Simulation summary

| formula | space group | case | theory | mean radial displacement of the defect's first coordination shell (positive outward) [Å] | maximum change in position of a host atom [Å] |
|---|---|---|---|---|---|
| CaMg3H8 | Immm | neutral Mg vacancy (site 2 of 2), 24-atom cell | DFT (r2SCAN) | -0.122 | 0.832 |
| Mg4SeTe3 | P3m1 | neutral Mg vacancy (site 3 of 4), under -1% of biaxial strain in the (0001) plane (on the ordered crystal's own axes), 32-atom cell | DFT (LDA) | -0.108 | 0.487 |
| GeBiSbTe4 | R3m | neutral Bi-on-Sb antisite, 28 atoms per supercell | rVV10 | 0.043 | 0.098 |
| Ti2HfCN2 | Imm2 | neutral N vacancy (site 2 of 2), 30 atoms per supercell | DFT (r2SCAN) | 0.073 | 0.095 |
| GaAl3As4 | P2/m | neutral Al-on-Ga antisite, 32-atom cell | DFT (PBE) | -0.027 | 0.045 |
| HfSnSSe3 | P3m1 | neutral Sn-on-Se antisite (site 2 of 3), 24-atom cell | PBE+D3(BJ) | 0.039 | 0.163 |
| NbReSi4 | C2/m | neutral Re-on-Nb antisite, 36 atoms per supercell | DFT (PBE) | -0.005 | 0.031 |
| RuWN2 | P3m1 | neutral N vacancy (next to 1 Ru and 3 W), 36-atom cell | DFT (PBE) | -0.095 | 0.172 |
| In3GaAlAs5 | Cm | neutral As vacancy (next to 1 Al and 3 In), 30 atoms per supercell | DFT (r2SCAN) | -0.299 | 0.436 |
| MgZnAl4O8 | F-43m | neutral Al vacancy, 28 atoms per supercell | DFT (PBE) | 0.203 | 0.233 |
| FeCoPd | Imm2 | neutral Fe-on-Co antisite, 27 atoms per supercell | DFT (PBEsol) | 0.010 | 0.043 |
| GeBiSb3Te7 | P3m1 | neutral Sb vacancy (site 2 of 3), 36 atoms per supercell | r2SCAN+rVV10 | 0.007 | 0.206 |
| In4BAs2Sb3 | Cm | neutral Sb vacancy (next to 4 In), 30 atoms per supercell | DFT (PBEsol) | -0.551 | 0.680 |
| HfTiTa2Si8 | Pm | neutral Si vacancy (site 5 of 8), 24 atoms per supercell | DFT (r2SCAN) | -0.076 | 0.396 |
| W2SSe3 | P3m1 | neutral Se-on-W antisite (next to 3 S and 3 Se), 24-atom cell | rev-vdW-DF2 | 0.086 | 0.166 |
| ZrTe5 | Cmcm | neutral Zr vacancy, 36 atoms per supercell | r2SCAN+D3(BJ) | -0.179 | 0.706 |